formula & space group & system & functional & result \\
\hline
LaRh$_5$SnP$_2$ & P4/mmm, tetragonal & - & r2SCAN & g(E$_F$) 0.40 per eV per atom \\
Ni$_3$Rh$_4$ & Immm, orthorhombic & - & r2SCAN & Curie point 848 K; T$_{MF}$ 1140 K; paramagnetic Curie–Weiss temperature 1090 K; energy width of the spin-wave spectrum 1140 meV \\
Ca$_2$NiSi$_2$ & C2/m, monoclinic & - & r2SCAN & volume per atom 20.8 A^3/atom \\
Ba$_2$AgIn$_4$Sn$_3$ & P$\bar{4}$m2, tetragonal & 119Sn Mössbauer effect & r2SCAN & mean IS (vs. CaSnO$_3$ or SnO$_2$) 2.13 mm/s \\
HgAsP & Cm, monoclinic & - & r2SCAN+rVV10 & stiffness matrix element C$_{44}$ 21.7 GPa; stiffness matrix element C$_{55}$ 28.7 GPa; stiffness matrix element C$_{66}$ 12.6 GPa; stiffness matrix element C$_{15}$ 19.3 GPa; stiffness matrix element C$_{25}$ -4.3 GPa; stiffness matrix element C$_{35}$ 33.8 GPa \\
CaPuBr$_6$ & R$\bar{3}$, rhombohedral & - & r2SCAN+U & ⟨q$_{Bader}$⟩(Ca) 1.59 e; ⟨q$_{Bader}$⟩(Pu) 2.13 e; ⟨q$_{Bader}$⟩(Br) -0.62 e \\
SrNb3O7N & Cm & - & r2SCAN & shear modulus G 47.3 GPa; modulus of elasticity in tension 126 GPa; Poisson's ratio 0.33; theoretical density 4.74 g/cm^3; inverse volume compressibility 117 GPa; universal anisotropy index (5G_V/G$_R$ + K$_V$/K$_R$ − 6) 0.41 \\
EuAuAs & P6$_3$/mmc, hexagonal & - & r2SCAN & plasma frequency 1.41 eV; rms band velocity at the Fermi level 3.71 ×10⁵ m/s; product of electrical resistivity ρ and carrier mean free path λ 106 ×10⁻¹⁶ Ω m²; minimum plasma energy ħω_p 0.65 eV; ω$_p$,max 1.67 eV; resistivity–mean free path product along the best axis 80.1 ×10⁻¹⁶ Ω m² \\
Nb$_6$C$_5$ & P3$_1$12, trigonal & - & r2SCAN & stiffness matrix element C$_{11}$ 458 GPa; stiffness matrix element C$_{12}$ 129 GPa; stiffness matrix element C$_{13}$ 151 GPa; stiffness matrix element C$_{33}$ 466 GPa; stiffness matrix element C$_{44}$ 188 GPa; stiffness matrix element C$_{15}$ 23.6 GPa \\
Rb$_3$Na$_3$CaBr$_8$ & R$\bar{3}$m, rhombohedral & - & r2SCAN+rVV10 shifted to the HSE06 gap & refractive index in the long-wavelength limit 1.65; optical dielectric constant 2.71; refractive index n (λ = 589 nm) 1.67; Δn(λ → ∞) 0.008; Δn at 589 nm 0.009; V-number 37 \\
K$_3$Mn$_2$I$_2$Cl$_5$ & I4/mmm, tetragonal & - & r2SCAN+U+rVV10 & volume per atom 28.8 A^3/atom \\
Ca$_2$Ni$_3$PtSn$_4$ & P$\bar{4}$m2, tetragonal & - & r2SCAN & plasma frequency 4.74 eV; rms band velocity at the Fermi level 5.99 ×10⁵ m/s; product of electrical resistivity ρ and carrier mean free path λ 13.4 ×10⁻¹⁶ Ω m²; minimum plasma energy ħω_p 3.56 eV; ω$_p$,max 5.23 eV; resistivity–mean free path product along the best axis 10.6 ×10⁻¹⁶ Ω m² \\
Cs$_3$GaSe$_3$ & C2/m, monoclinic & - & r2SCAN+rVV10 & occupation n_5p per Cs atom 6.0; mean energy of the filled cesium 5p states measured from the valence band edge -8.09 eV; occupation n_4s per Ga atom 1.0; mean energy of the filled gallium 4s states measured from the valence band edge -6.34 eV; occupation n_4p per Ga atom 1.8; occupation n_4p per Se atom 5.0 \\
Cs$_2$AgPbF$_6$ & Fm$\bar{3}$m, cubic & - & r2SCAN & optical dielectric constant (real part, 633 nm) 0.48; imaginary permittivity ε″ at 633 nm 0.14 \\
HfFePtAl & F-43m & - & r2SCAN & optical dielectric constant (real part, 633 nm) 6.6; imaginary permittivity ε″ at 633 nm 13 \\
AgIrF$_5$ & C2/c, monoclinic & - & r2SCAN & average spin moment per Ir atom including induced moments 1 μB \\
Fr$_2$PuBr$_6$ & Fm$\bar{3}$m, cubic & - & r2SCAN+rVV10 & magnetic moment 0.00 Bohr magnetons per atom \\
Ca2InGa & P4/mmm & - & r2SCAN & imaginary part of the interband dielectric function at 0.5 eV 32; imaginary part of the interband dielectric function at 0.75 eV 14; imaginary part of the interband dielectric function at 1 eV 12; imaginary part of the interband dielectric function at 1.25 eV 18; imaginary part of the interband dielectric function at 1.5 eV 19; imaginary part of the interband dielectric function at 2 eV 10 \\
LaCeSe2F2 & P4mm & - & r2SCAN & m$_e$* 0.59 m₀ \\
YPt3Zn2 & P6/mmm & - & r2SCAN & shear modulus G 78.1 GPa; modulus of elasticity in tension 202 GPa; Poisson's ratio 0.30; theoretical density 12.9 g/cm^3; inverse volume compressibility 165 GPa; universal anisotropy index (5G_V/G$_R$ + K$_V$/K$_R$ − 6) 0.14 \\
Ba$_5$Eu$_8$Zn$_4$O$_{21}$ & I4/m, tetragonal & - & r2SCAN & occupation n_5p per Ba atom 5.9; mean energy of the filled barium 5p states measured from the valence band edge -11.54 eV; occupation n_5d per Eu atom 1.3; mean energy of the filled europium 5d states measured from the valence band edge -2.93 eV; occupation n_4f per Eu atom 6.2; mean energy of the filled europium 4f states measured from the valence band edge -1.08 eV \\
MnNiZn$_2$ & I4/mmm, tetragonal & - & r2SCAN+SOC & spin magnetization 0.91 T \\
AgCrGeSe$_3$ & Cmcm, orthorhombic & - & r2SCAN & stiffness matrix element C$_{11}$ 93.6 GPa; stiffness matrix element C$_{12}$ 26.6 GPa; stiffness matrix element C$_{13}$ 29.4 GPa; stiffness matrix element C$_{22}$ 44.3 GPa; stiffness matrix element C$_{23}$ 46.5 GPa; stiffness matrix element C$_{33}$ 154 GPa \\
Li$_6$Zn$_3$(BO$_3$)$_4$ & P$\bar{1}$, triclinic & - & r2SCAN+SOC & VB spin splitting 0.00 meV; valence-band spin-splitting coefficient α 0.00 eV Å; spin-splitting energy ΔE (CB) 0.00 meV; conduction band spin splitting parameter α$_c$ 0.00 eV Å \\